DFT results

Crystal, Symmetry, Case, Theory, Remark, Result
α-Ga2O3 (R-3c) with a 2.08% F fraction on the O sublattice (1.3×10²¹ cm⁻³), -, "periodic array of neutral dopants, at the undoped r2SCAN lattice, site symmetry 2", r2SCAN meta-GGA, not checked against measurements, mean radius R1 of the first coordination shell of F 2.151 angstrom; minimum nearest-neighbour distance of F 2.022 angstrom; largest first-shell F–neighbor separation 2.281 angstrom; deviation of the fluorine position from the ideal site 0.13 angstrom; mean undoped-host bond length at the substitution site 1.999 angstrom
monoclinic HfO2, P21/c, "Si on Hf's site next to Y on Hf's site, charge -1, atom: Si with 4 O at 1.64 to 1.71 Å, part of the defect", HSE06 ΔSCF on r²SCAN geometries, such values missed their lab check; the frozen core may make Si's shifts 10 to 20% too large, Si 2p binding energy minus that of silicon substituting for hafnium in charge state 0 -0.29 eV
amorphous Ga-Zn oxide (Ga:Zn = 1:1), -, "Ga atom (bonded to 5 O; 3.63 Å from the defect) at interstitial H (charge -1; as H on metal; nearest metals Zn at 1.6 Å, Zn at 2.0 Å, Zn at 3.2 Å, Ga at 3.2 Å and Zn at 3.5 Å)", r2SCAN meta-GGA, "not checked against measurements; a learned potential made the glass; usually not the lowest form at this charge; without the cell's charged background, about 0.2 eV higher per unit of positive charge; with the core hole its sign may differ", initial-state Ga 1s core-level shift (CLS) from the mean Ga binding energy in the defect-free film 0.14 eV; change in the atom's initial-state Ga 1s binding energy on introducing the defect 0.08 eV
β-Ga2O3, C2/m, "Fe on Ga's site next to Zn on Ga's site, charge +1, spin 3/2, on the Ga site with 4 O at a mean 1.84 Å and the Ga site with 6 O at a mean 2.00 Å, about C1 symmetry, nucleus: Ga with 6 O at 1.91 to 2.16 Å, 3.09 Å from the atom with the most spin", HSE06 hybrid DFT, the ground state is unsure; the isotropic part lacks core polarization, isotropic hf interaction constant a of ⁶⁹Ga 8.83 MHz; axial hyperfine coupling constant b of ⁶⁹Ga (with A∥ = a + 2b) 1.57 MHz
amorphous SnO2, -, "reaction Sn-O + HBr → Sn-Br + H-O of one molecule with one Sn-O bond, at one 1.93 Å bond picked for a low transition state, with the attacked Sn bonded to 5 O, and the leaving O to 2 Sn at an angle of 128° to the bond", r²SCAN+rVV10, this method missed its lab check on reaction energies; a learned potential made the glass; the search is unsure in glasses with a metal; the molecule falls apart with no barrier; the attacked bond doesn't fully break, "ΔG of reaction at 25 °C, 1 bar per gas 0.96 eV; ΔG of reaction at 400 °C, 1 bar per gas 1.59 eV; ΔG of reaction at 900 °C, 1 bar per gas 2.40 eV"
Al3Cu2, P-3m1, "suspended 0.74 nm diameter [10-10]-oriented nanowire, wire stoichiometry Al13Cu8, 21 atoms in the 1D unit cell", PBEsol on rescaled r²SCAN geometries, partly reconstructed from the ideal cut, Fermi-level DOS per atom 0.406 states/(eV atom)
Si2N2O, Cmc21, "N on O's site next to N on O's site, charge -1, spin 1/2, about Cs symmetry, nucleus: O with 2 Si at 1.62 Å, 5.19 Å from the atom with the most spin, mean of 2 alike", r²SCAN on HSE06 geometries, this charge is never the stable one, ¹⁷O quadrupolar coupling constant CQ -5.06 MHz; net unpaired spin inside the atomic Voronoi polyhedron 0.003 electrons
reaction Ni(CH2CHCH2)(Cp)* → Ni(Cp)* + CH2CHCH2* on Ni/Si-terminated NiSi(111) precovered with 2.6 Si per nm², -, periodic surface cell of 1.16 square nanometres, r²SCAN+rVV10//rev-vdW-DF2, the same calculation in rev-vdW-DF2 missed its lab check on clean surfaces' barriers, activation energy (Ea) relative to the adsorbed reactant state 0.33 eV
the reaction AlCpCl* → AlCl* + (Cp)* on Al/Cu-terminated η2-CuAl(001) (axes b < c < a), -, -, harmonic transition-state theory on rev-vdW-DF2, this method missed its lab check on barriers, log10 k_fwd (s⁻¹) at 200 °C 8.9; log10 k_fwd (s⁻¹) at 300 °C 9.4; log10 k_fwd (s⁻¹) at 400 °C 9.8; log10 of the backward rate constant in site⁻¹ s⁻¹ at 300 °C and unit coverages 7.1
amorphous In-Ga-Zn-O (In:Ga:Zn = 3:1:1), -, "In atom (with a share of the trapped electrons; neighbours O at 2.15, 2.17 and 2.26 Å; nearest metal Zn at 2.52 Å; 2.68 Å from the defect) at interstitial H (charge -1; as a hydroxyl; nearest metals In at 2.4 Å, In at 2.7 Å, In at 2.7 Å, In at 3.0 Å and Ga at 3.2 Å)", r2SCAN meta-GGA, "such values missed their lab check, which had only other elements; a learned potential made the glass; the structure isn't a minimum in HSE06; it may ionize in a larger cell; metals trap two of the electrons, and in HSE06 such forms are almost never as stable as charge +1", C_Q(¹¹⁵In) -297 MHz; quadrupolar asymmetry parameter ηQ 0.86
vapor-phase conversion of RhCl3 to Rh(CH3N(CH3)NH)Cl2 by protonolysis with (CH3)2NNH2 (byproduct HCl), -, -, PW6B95-D3(BJ)//ωB97X-D3(BJ), the same calculation in ωB97M-V missed its lab check on activation energies; the saddle lies below the separated products; a ground state's spin is unsure, H(TS) − H(separated reactants) at 298 K on the singlet (S = 0) surface -139.3 kJ mol⁻¹
VSi2, P6_222, "C40, [-12-10](0001) shear, all other σij = 0", r2SCAN meta-GGA, -, shear-induced dilatation at 1.4% shear strain 0.0 %; shear-induced dilatation at 3.5% shear strain 0.0 %; shear-induced dilatation at 7% shear strain 0.1 %; shear-induced dilatation at 10.5% shear strain 0.1 %; shear-induced dilatation at 14% shear strain 0.3 %; shear-induced dilatation at 17.5% shear strain 0.6 %
H/Ge(111) at a coverage of one H on every top-layer Ge atom, -, "etch step (*Ge)Si(OH)3 + HF(g) + H2O(g) → *GeH + H2O(g) + SiF(OH)3(g) (HF breaking the last Si-Ge back bond, with H2O as the proton's relay), lateral cell size: 1.25 nm²", HSE06-D3(BJ)//r²SCAN+rVV10, not checked against measurements, energy change on co-adsorbing the two unreacted molecules (negative means bound) -1.03 eV; ΣE(isolated products) − ΣE(isolated reactants) -0.90 eV; adsorbed product complex energy with respect to the isolated reactants -1.59 eV; product desorption energy (total for both gas molecules) 0.69 eV
amorphous SiO2 with 1.4 free OH per nm², -, "ligand transfer O* + CH3COCl → O-CO(CH3)* + Cl*, which hands Cl to a top Si atom (originally bonded to 4 O), in-plane supercell area: 1.45 nm2", transition-state theory on RPBE//r²SCAN+rVV10, "not checked against measurements; a higher saddle may lie on the way; a lower path may exist; one patch of a glass that a learned potential made; the barrier may be largely the molecule's release from another site; the site is in a strained three-membered ring; the surface is metastable, as it has a lower form", "base-10 logarithm of the forward rate per unoccupied site in s⁻¹, from the gas at 1 Torr, 150 °C -20.7; base-10 logarithm of the forward rate per unoccupied site in s⁻¹, from the gas at 1 Torr, 250 °C -16.7; base-10 logarithm of the forward rate per unoccupied site in s⁻¹, from the gas at 1 Torr, 350 °C -14.0"
Pt(CH3)3Cp adsorbed on Pt(111), -, -, RPBE//rev-vdW-DF2, the same calculation in rev-vdW-DF2 missed its lab check, formation energy (against Pt(CH3)3Cp(g)) 0.25 eV; formation energy w.r.t. Pt(s) + CH4(g) + H2(g) 10.33 eV
TaB2, P6/mmm, "Mg diffusion via vacancies, on the Ta sublattice, in a pair with one Ta vacancy", PBEsol on r²SCAN geometries, not checked against measurements; a structure wasn't relaxed in its final electronic state, "Eb(solute–vacancy), with Eb > 0 for attraction 0.01 eV"